First-principles data

When hexagonal UCuGa in P63/mmc is calculated with DFT-r2SCAN, the magnetic moment per atom is 0.00 μB per atom.

When monoclinic TlPuSbO6 in Cm is calculated with DFT-r2SCAN, the hole effective mass along the b axis is 6.9 m_0 and the mh at 20° to the (001) plane normal is 13 m_0.

When monoclinic AgSn2As3 in Cc is calculated with r²SCAN+rVV10, the C44 is 18.9 GPa, the C55 is 19.1 GPa, the C66 is 25.3 GPa, the C15 is 6.9 GPa, the C25 is -7.3 GPa and the C35 is -1.0 GPa.

We ran DFT-r2SCAN on monoclinic ordered Hf0.75Ti0.25Si in Pm and found that its incompressibility is 157 GPa.

When orthorhombic AgCu4F7 in Imm2 is calculated with r²SCAN shifted to the HSE06 gap, the theoretical absorption onset relative to the band gap is 0.10 eV, the direct-transition absorption onset at α = 10 × 10⁴ cm⁻¹ is 1.59 eV and the η_max of an ideal 0.5 μm thick solar cell (direct transitions only) is 28.0 %.

When monoclinic PbMnH2Cl8 in C2/m is calculated with r²SCAN+U+rVV10, the largest sphere-integrated spin magnetic moment is 3.11 μ_B.

When monoclinic Sr2GdSbO6 in P21/c is calculated with DFT-r2SCAN, the incompressibility is 142 GPa.

When cubic Zr4Co7Ga6 in Im-3m is calculated with DFT-r2SCAN, the shortest Co–Ga bond length is 2.48 Å and the shortest Zr–Co bond length is 2.80 Å.